Calculated properties

monoclinic HfO2 (P21/c), F on O's site next to Ti on Hf's site, charge 0, spin 1/2, on the O site with 3 Hf at a mean 2.08 Å, about C1 symmetry, nucleus: Hf with 7 O at 2.06 to 2.26 Å, 3.33 Å from the atom with the most spin
functional: r²SCAN on HSE06 geometries
net spin on the atom (in its Voronoi cell): 0.002 electrons

4H-carborundum, rhenium incorporated on the silicon sublattice, 4H polytype, charge 0, spin 1/2, on the hexagonal site of Si, about Cs symmetry, nucleus: Si with 4 C at 1.88 to 1.89 Å, 3.14 Å from the atom with the most spin, mean of 2 alike
functional: r²SCAN on HSE06 geometries
remark: a mean over unlike nuclei or directions
net spin on the atom (in its Voronoi cell): 0.007 electrons